DFT results

amorphous Ga-Zn mixed oxide with a molar Ga-to-Zn ratio of 1:5, Zn atom (bonded to 4 O at 1.96 to 2.06 Å) (the highest in coupling of 3 such), quenched sample no. 4, free of defects by r²SCAN with semicore states (remark: such values missed their lab check; a learned potential made the glass) -> quadrupole coupling C_Q of ⁶⁷Zn 24.6 MHz
the gas-phase protolysis Pt(MeCp)(CH3)3 + CH3SH → Pt(CH3S)(MeCp)(CH3)2 + CH4 by r²SCAN-D4//ωB97X-D3(BJ) (remark: the same calculation in ωB97M-V missed its lab check on transition metals' reaction enthalpies) -> reaction enthalpy at 298 K -78.8 kJ/mol
gas-phase protolysis Si(CH3)4 + CH3C(O)OH → Si(CH3)3(OC(CH3)(O)) + CH4 by transition-state theory with Eckart tunneling on r²SCAN-D4//ωB97X-D3(BJ) (remark: the same calculation in ωB97M-V missed its lab check on rates) -> log10 of the rate constant in cm³ molecule⁻¹ s⁻¹ (100 °C, high-pressure limit) -35.7, log10 of the rate constant in cm³ molecule⁻¹ s⁻¹ (200 °C, high-pressure limit) -31.3, log10 of the rate constant in cm³ molecule⁻¹ s⁻¹ (300 °C, high-pressure limit) -28.5, log10 of the rate constant in cm³ molecule⁻¹ s⁻¹ (400 °C, high-pressure limit) -26.4
reaction SiH3N(CH3)2* → N(CH3)2* + SiH3* on Si-terminated CoSi2(111) precovered with 2.7 Me-amd per nm², 1.49 nm² cell, Me-amd: N,N'-dimethylacetamidinate by harmonic transition-state theory on rev-vdW-DF2 (remark: this method missed its lab check on clean surfaces' barriers; an adsorbed state may be short-lived; the layer has a lower arrangement that the search missed; the layer rearranges into a higher form than its reference, and a lower one may exist; only an estimate, as no saddle converged; may be too fast, as any rise to the separated fragments isn't counted) -> log10 of the forward rate constant in s⁻¹ (200 °C) -1.4, log10 of the forward rate constant in s⁻¹ (300 °C) 0.6, log10 of the forward rate constant in s⁻¹ (400 °C) 2.0
the reaction Ni2Al3(s) + Ni(CH2CHCH2)Cp(g) → 3 NiAl(s) + 11/2 C(s) + 5/2 CH4(g) by rev-vdW-DF2 (remark: this method missed its lab check, putting depositions too far uphill) -> electronic reaction energy -5.21 eV, reaction free energy with each gas at 1 bar (200 °C) -6.00 eV, reaction free energy with each gas at 1 bar (300 °C) -6.15 eV, reaction free energy with each gas at 1 bar (400 °C) -6.29 eV
reaction Ni(CH2CHCH2)(Cp)* → Ni(CH2CHCH)(Cp)* + H* on Ni-terminated δ-Ni2Si(100) (axes b < a < c) precovered with 2.9 N(CH3)2 per nm², 1.05 nm² surface supercell by rev-vdW-DF2 (remark: this method missed its lab check on clean surfaces' barriers; the surface itself rearranges; the layer rearranges into a higher form than its reference, and a lower one may exist; it binds differently on the clean surface) -> energy of the transition state less that on the clean surface, both relative to the gas 2.17 eV
clean InP(001)-2×4 reconstruction with mixed dimers, reaction As(CH3)3(g) → As(CH3)2* + CH3* (dissociative adsorption; As(CH3)2 goes to the P atom and CH3 to the In atom) at the two atoms of one dimer (bare In and bare P), 2.77 nm² surface cell by HSE06-D3(BJ)//r²SCAN+rVV10 (remark: r2SCAN+rVV10 missed its lab check on barriers) -> activation barrier (from the adsorbed state) 1.96 eV, transition-state energy (relative to the separated reactants) 0.92 eV, reverse barrier 2.03 eV
O vacancy near the amorphous Y2O3/amorphous SiO2 interface, 0.7 Å into the amorphous Y2O3 from interface 1, total charge 0, reaction: the O vacancy + H2 → 2 H on its cations by DFT-r2SCAN (remark: one path at one site in one model; the H2 is bound to the site; not checked against measurements) -> reverse barrier 1.26 eV
B1 MgO, As substituting for Mg, zero net charge, N↑ − N↓ = 1 by HSE06 (partly with r²SCAN force constants) + T-matrix (remark: not checked against measurements; leaves out scattering by the defect's spin or reorientation) -> lowest resonant phonon-scattering frequency (sharp or broad, from the scattering phase shifts) 3.1 THz
the reaction CH4* → CH3* + H* on Mo(321) precovered with 7.2 CH3 per nm², 1.11 nm² cell by rev-vdW-DF2 (remark: not checked against measurements; the search may have missed a lower arrangement of the layer) -> reaction energy (each species adsorbed separately) -0.42 eV
a-In–Ga–Zn–O with cation ratio In:Ga:Zn = 3:1:1, In atom (bonded to 5 O at 2.07 to 2.18 Å), quenched sample no. 6, free of defects by LAK on r²SCAN geometries (remark: such values missed their lab check, which had only other elements; a learned potential made the glass) -> quadrupole coupling C_Q of ¹¹⁵In 113 MHz
ZrSiO4 [I41/amd], F on O's site next to P on Si's site, charge 0, Cs symmetry, atom: the defect's P, with 3 O and 1 Si as neighbours by DFT-r2SCAN -> single-atom (Einstein) wavenumber (stiffest axis, with all other atoms held) 716 cm-1, single-atom (Einstein) wavenumber (middle axis, with all other atoms held) 578 cm-1, single-atom (Einstein) wavenumber (softest axis, with all other atoms held) 573 cm-1